Calculated properties

* InGaZnO4 in the amorphous phase, Ga atom (bonded to 5 O; 3.53 Å from the defect) at an O vacancy holding one H (charge +1; as H on metal; the missing O was bonded to 2 In, 1 Ga and 1 Zn; nearest metals Ga at 2.0 Å, In at 2.3 Å, Zn at 2.3 Å, In at 2.4 Å and Zn at 3.3 Å): r2SCAN (remark: not checked against measurements; a learned potential made the glass; without the cell's charged background, about 0.2 eV higher per unit of positive charge; with the core hole its sign may differ) initial-state Ga 1s core-level binding energy shift relative to the Ga average in the defect-free film -0.19 eV, change in the atom's initial-state Ga 1s binding energy on introducing the defect 0.14 eV